r2SCAN + dilute-defect thermodynamics run on WSi2 (I4/mmm, #139), 0.2 at.% excess W (remark: this method missed its lab check on diffusion in compounds; a lower path may exist; uses lower magnetic states in which it wasn't relaxed; may not be converged with the cell's size) finished: effective activation energy for diffusion along c via the W antisite-vacancy pair at 300 °C (formation + migration) = 3.47 eV, effective activation energy for divacancy-mediated diffusion along the c axis at 300 °C (formation + migration) = 10.62 eV